| formula | system | functional | remark | average silicon–oxygen distance for the bonds that attach the adsorbate to the surface [Å] | mean Bader (QTAIM) charge of a molecule's largest adsorbed fragment [e] | difference in cell dipole moment, inhibited minus uninhibited surface (positive if its positive end points outward) [e Å] |
|---|---|---|---|---|---|---|
| a-HfO2 with an OH site density of 6.7 sites/nm² | full inhibitor layer of (diethylamino)trimethylsilane (bound by SiMe3(NEt2) + H* → SiC3H9* + C4H11N), 1.19 nm² cell, 2.5 molecules per nm² | r2SCAN+rVV10 | one patch of a glass that a learned potential made | 1.66 | 0.84 | 0.13 |
| a-SiO2 with an OH site density of 4.1 sites/nm² | full inhibitor layer of trimethoxy(propyl)silane (bound by Si(nPr)(OMe)3 + H* → SiC5H13O2* + CH4O), 1.45 nm² cell, 2.8 molecules per nm² | r2SCAN+rVV10 | one patch of a glass that a learned potential made; the slab has a lower form; this layer may not form | 1.64 | 0.86 | 0.59 |
| a-Al2O3 with an OH site density of 7.2 sites/nm² | inhibitor layer of (tert-butyl)(dimethylamino)dimethylsilane (bound by SiMe2(tBu)(NMe2) + H* → SiC6H15* + C2H7N), 1.11 nm² cell, 0.9 molecules per nm² | r2SCAN+rVV10 | one patch of a glass that a learned potential made; the slab has a lower form; this layer may not form | 1.62 | 0.83 | -0.01 |
| a-Ta2O5 with an OH site density of 4.7 sites/nm² | full inhibitor layer of bis(dimethylamino)dimethylsilane (bound by SiMe2(NMe2)2 + H* → SiC4H12N* + C2H7N), 1.27 nm² cell, 3.1 molecules per nm² | r2SCAN+rVV10 | one patch of a glass that a learned potential made; the slab has a lower form | 1.65 | 0.87 | 0.32 |